## Rb6Tl3AsP2 (space group C2)
r2SCAN results
bulk elastic modulus: 16 GPa

## TiMo(010) surface (space group Pmmn), 4.7 Å thick layer
r2SCAN results
average nearest-neighbor distance: 2.564 angstrom
film thickness t from the outermost nuclear positions: 3.003 angstrom
shortest interatomic distance d_min: 2.463 angstrom

## V2FePt6(10-10) surface (space group P-62m), 12.7 Å thick layer
PBEsol+DMFT results
remark: not the ground state
computed band-gap energy: 0.00 eV

## SrZn2Al5(010) surface (space group Immm), 18.3 Å thick layer
r²SCAN+SOC results
remark: doubtful: it includes the strain energy of another functional's geometry
surface energy σ: 0.90 J m⁻²

## CoPtNi2 (space group I-4m2)
MACE-MPA-0 (machine-learned potential) results
bulk elastic modulus: 224 GPa

## TaCu2Al(110) surface (space group P4/mmm), 10.1 Å thick layer
r2SCAN results
density of states N(E) averaged over approximately E_F ± 0.2 eV: 0.550 states/eV per atom

## Sr2AuZn4Sn3 (space group P-4m2), neutral Zn vacancy defect (site 3 of 3), pure-element reservoirs, 30-atom supercell
HSE06 results
remark: doubtful: it includes the strain energy of another functional's geometry
ΔE_f: 0.54 eV

## CsCl-type neptunium arsenide(110) surface, 7.3 Å thick layer
MS-PBEl results
density of states N(E) averaged over approximately E_F ± 0.2 eV: 2.833 states/eV per atom
spin polarization ratio near the Fermi energy: 93.07 %
maximum site-projected spin moment: 4.003 Bohr magnetons